DFT results

Ta on Hf's site near the interface of monoclinic HfO2(001) on amorphous SiO2, 1.0 Å into the monoclinic HfO2 from interface 2, at a site bonded to 7 O by HISS (remark: one site in one model; the same calculation in HSE06 missed its lab check) => effective correlation energy U (negative for negative-U behavior), charge state 0 1.06 eV
interstitial O atom in the vicinity of the a-La2O3/a-SiO2 interface, 3.2 Å into the amorphous La2O3 from interface 1, bonded to 4 La + 1 O at charge +2, bonded to 4 La at charge -2 by HSE06 (remark: one site in one model; includes a wider rearrangement of the stack; the defect moves or rebonds away from this site; not converged with the cell's size; its depth differs with its charge; this method missed its lab check) => effective correlation energy U (negative for negative-U behavior), charge state 0 0.92 eV, effective correlation energy U (negative for negative-U behavior), charge state -1 -1.11 eV
interstitial O defect in the near-interface region of a SiO2/4H-SiC(11-20) stack, 0.8 Å into the amorphous SiO2 from interface 1, bonded to 2 Si at charge +1, bonded to 2 Si at charge -2 by HISS (remark: one site in one model; its rebonding leaves an atom further out short of a bond; the defect moves or rebonds away from this site; a charge may be bound only by the small cell; its depth differs with its charge; the same calculation in HSE06 missed its lab check) => effective correlation energy U (negative for negative-U behavior), charge state 0 0.34 eV
interstitial H defect in the near-interface region of an amorphous Al2O3/monolayer MoS2 stack, 5.7 Å into the amorphous Al2O3 from interface 2, bonded to 1 O at charge +1, bonded to 2 Al at charge -1 by TASK (remark: one site in one model; its depth differs with its charge; the same calculation in HSE06 missed its lab check) => effective correlation energy U (negative for negative-U behavior), charge state 0 -4.39 eV
interstitial C defect in the near-interface region of an Al2O3/4H-SiC(0001) stack, 4.0 Å into the amorphous Al2O3 from interface 2, the C face, (000-1), of 4H-SiC against Al2O3, bonded to 1 Al + 2 O at charge +2, bonded to 5 Al at charge -4 by HISS (remark: one site in one model; includes a wider rearrangement of the stack; not converged with the cell's size; its depth differs with its charge; the same calculation in HSE06 missed its lab check) => effective correlation energy U (negative for negative-U behavior), charge state 0 2.38 eV, effective correlation energy U (negative for negative-U behavior), charge state -1 -0.79 eV, effective correlation energy U (negative for negative-U behavior), charge state -2 0.00 eV
interstitial O atom in the vicinity of the a-Al2O3/a-InGaZnO4 interface, 0.5 Å into the amorphous InGaZnO4 from interface 2, bonded to 1 O + 1 Zn at charge +2, bonded to 1 Al + 2 In + 1 Zn at charge -2 by HSE06 (remark: one site in one model; includes a wider rearrangement of the stack; not converged with the cell's size; its depth differs with its charge; this method missed its lab check) => effective correlation energy U (negative for negative-U behavior), charge state -1 -0.83 eV
V_O near the a-La2O3/a-HfO2 interface, 5.4 Å into the amorphous HfO2 from interface 1, at a site bonded to 3 Hf by HSE06 (remark: one site in one model; the carrier is trapped on other atoms nearby; not converged with the cell's size; this method missed its lab check) => effective correlation energy U (negative for negative-U behavior), charge state 0 0.90 eV
a Ge vacancy near the interface of pseudomorphic Ge on Si(001), 3.6 Å into the Ge from interface 1, at a site bonded to 4 Ge by TASK (remark: one site in one model; the same calculation in HSE06 missed its lab check) => effective correlation energy U (negative for negative-U behavior), charge state -1 0.27 eV
Al vacancy in the near-interface region of Si3N4 on polar-face Al0.25Ga0.75N, 3.9 Å into the Al0.25Ga0.75N from interface 2, the N face, (000-1), of Al0.25Ga0.75N against Si3N4, at a site bonded to 4 N by r²SCAN (remark: one site in one model; the same calculation in HSE06 missed its lab check) => effective correlation energy U (negative for negative-U behavior), charge state 0 0.54 eV
an O vacancy near the interface of SiO2 on Si(111), 0.6 Å into the amorphous SiO2 from interface 1, at a site bonded to 2 Si by HISS (remark: one site in one model; the same calculation in HSE06 missed its lab check) => effective correlation energy U (negative for negative-U behavior), charge state +1 -0.40 eV
In vacancy near the Al2O3/InP(001) interface with In termination, 1.2 Å into the InP from interface 1, the upper cation-terminated (001) face of InP against Al2O3, at a site bonded to 2 O + 2 P by r²SCAN (remark: one site in one model; the defect moves or rebonds away from this site; includes a wider rearrangement of the stack; not converged with the cell's size; a charge may be bound only by the small cell; the same calculation in HSE06 missed its lab check) => effective correlation energy U (negative for negative-U behavior), charge state +2 -0.49 eV, effective correlation energy U (negative for negative-U behavior), charge state +1 1.03 eV
interstitial O atom in the vicinity of the a-Al2O3/a-SiO2 interface, 5.5 Å into the amorphous Al2O3 from interface 2, bonded to 1 O at charge +2, bonded to 2 Al at charge -2 by TASK (remark: one site in one model; includes a wider rearrangement of the stack; the defect moves or rebonds away from this site; not converged with the cell's size; its depth differs with its charge; the same calculation in HSE06 missed its lab check) => effective correlation energy U (negative for negative-U behavior), charge state 0 1.10 eV, effective correlation energy U (negative for negative-U behavior), charge state -1 -0.74 eV
interstitial H near the interface of amorphous ZrO2 on amorphous Al2O3, 1.9 Å into the amorphous ZrO2 from interface 2, bonded to 1 O at charge +1, bonded to 2 Zr at charge -1 by HSE06 (remark: one site in one model; the H stays a proton, with its electrons on the stack's own atoms; this method missed its lab check) => effective correlation energy U (negative for negative-U behavior), charge state 0 -0.82 eV
Ga vacancy point defect near the junction of GaN(0001) and Al0.5Ga0.5N lattice-coherent with it in the plane, 3.5 Å into the Al0.5Ga0.5N from interface 2, the N face, (000-1), of GaN against Al0.5Ga0.5N, at a site bonded to 4 N by HISS (remark: one site in one model; a broken-symmetry spin state; the same calculation in HSE06 missed its lab check) => effective correlation energy U (negative for negative-U behavior), charge state 0 0.28 eV